Computed values

Compound  Space group  Case  Functional  Remark  Calculated energy gap between occupied and unoccupied states [eV]
Hf4Ni4PbSi3  P-43m  neutral Pb_Ni, 24-atom simulation cell  PBEsol  -  0.000
Hf2ZrTiO8  P-42m  neutral Hf vacancy, 24-atom cell  PBEsol  -  0.015
In4Se3S  P3m1  neutral Se interstitial, 32-atom cell  PBE+D3  -  0.113
SbOBr  P4/nmm  neutral Vac_Br, 24-atom simulation cell  LDA  -  0.000
GeSi13  R3m  neutral Vac_Si (site 1 of 13), 42-atom simulation cell  GFN1-xTB (tight binding)  -  0.000
InAl2N3  P3m1  neutral Vac_In (site 1 of 2), 36-atom simulation cell  PBE  doubtful: the moment doesn't fit the electron count, so bands are partly filled on this k-mesh  0.000
Y3Sc5N8  Cmm2  C_N (site 4 of 4), with 6.25% carbon  LDA  -  0.000
ordered BaSe0.75S1.25  P1  Sb_S (site 4 of 5), 1 in every 15 substituted  LDA  -  0.000
kesterite Cu2ZnGeSe4  -  neutral Vac_Ge, 32-atom simulation cell  AM05  -  0.000
ZrBeSi  P6_3/mmc  -  TPSS  -  0.000
ordered CdSe0.25Te0.75  P3m1  Sb_Te (site 2 of 3), with 16.7% antimony  WC  -  0.000
ordered W0.5Mo0.5S0.5Te1.5  P3m1  Hf_Mo, 1 in every 4 substituted  HSEsol  -  0.017
BiSb3Se6  Cm  neutral Bi-on-Sb antisite (site 3 of 3), 30-atom cell  LDA  -  0.053
PbS2  I4/mcm  neutral Vac_S, 24-atom simulation cell  PBEsol  -  0.000
ordered Sb2S1.5Te1.5  P-1  neutral S_i, 30-atom simulation cell  r2SCAN+rVV10  -  0.000
CuAu-ordered CuGaSe2  -  Zn_Ga, 1 in every 8 substituted  PBEsol  -  0.000